compound; symmetry; functional; result
La2Pt3Sb; Fmmm; r2SCAN; "shortest Pt–Pt bond length 2.61 Å; Pt–Sb nearest-neighbor distance 2.63 Å; La–Pt nearest-neighbor distance 3.23 Å"
Pt2FeAl; I4/mmm; r2SCAN; "Pt–Al nearest-neighbor distance 2.68 Å; Pt–Fe nearest-neighbor distance 2.68 Å"